{"compound": "Cs2BaZrS4", "space_group": "No. 164", "system": "at 0.5 GPa", "method": "DFT (PBE)", "ΔV/V [%]": -1.969}
{"compound": "Hf5CuSn3", "space_group": "No. 193", "system": "at 8 GPa", "method": "DFT (PBEsol)", "ΔV/V [%]": -5.391}
{"compound": "AgInAu2Sn", "space_group": "No. 156", "system": "at 4 GPa", "method": "DFT (PBE)", "ΔV/V [%]": -5.147}
{"compound": "GaAlBN3", "space_group": "No. 156", "system": "at 4 GPa", "method": "DFT (PBE)", "ΔV/V [%]": -1.813}
{"compound": "ScInGa2O6", "space_group": "No. 156", "system": "at 6 GPa", "method": "DFT (PBEsol)", "ΔV/V [%]": -3.103}
{"compound": "zircon-type LuPO4", "space_group": "I41/amd", "system": "at 15 GPa", "method": "DFT (PBEsol)", "ΔV/V [%]": -7.553}
{"compound": "TaReSe3Te", "space_group": "No. 156", "system": "at 1.5 GPa", "method": "PBE+D3(BJ)", "ΔV/V [%]": -3.333}
{"compound": "HfPb5C3Ge3", "space_group": "No. 156", "system": "at 2 GPa", "method": "DFT (PBEsol)", "ΔV/V [%]": -2.950}
{"compound": "AlNbO4", "space_group": "No. 115", "system": "at 2 GPa", "method": "DFT (PBE)", "ΔV/V [%]": -1.147}
{"compound": "LaY", "space_group": "No. 187", "system": "at 4 GPa", "method": "DFT-LDA", "ΔV/V [%]": -8.784}
{"compound": "LaLuO3", "space_group": "No. 167", "system": "at 12 GPa", "method": "DFT (PBEsol)", "ΔV/V [%]": -7.112}
{"compound": "HfSi3C2Ge2", "space_group": "No. 156", "system": "at 12 GPa", "method": "DFT (PBE)", "ΔV/V [%]": -7.792}